DFT results

Formula	System	Method	Remark	C_Q (e²qQ/h) of ¹⁷O [MHz]	EFG asymmetry parameter η
InGaZnO$_4$ in the amorphous phase	O atom (bonded to 1 In, 1 Ga and 1 Zn; 3.65 Å from the defect) at interstitial H (charge +1; as a hydroxyl; nearest metals Ga at 2.4 Å, Ga at 2.6 Å, In at 2.7 Å, In at 2.8 Å and In at 2.8 Å)	r2SCAN	such values missed their lab check; a learned potential made the glass	5.46	0.75